First-principles data

r2SCAN meta-GGA run on amorphous form of InGaZnO4, O atom (bonded to 3 In; 2.62 Å from the defect) at interstitial H (charge -1; as H on metal; nearest metals In at 1.8 Å, Zn at 2.0 Å, In at 2.2 Å, In at 2.7 Å and Zn at 2.8 Å) (remark: not checked against measurements; a learned potential made the glass; usually not the lowest form at this charge; without the cell's charged background, about 0.2 eV higher per unit of positive charge; with the core hole its sign may differ) finished: O 1s binding energy shift without final-state effects, relative to the O average in the defect-free film = -0.81 eV, initial-state contribution to the O 1s binding energy shift, referenced to the same atom with no defect present = -0.28 eV
r2SCAN meta-GGA run on Ru (P63/mmc), coherent twin boundary on (10-12) (remark: not checked against measurements) finished: planar fault energy = 981 mJ/m²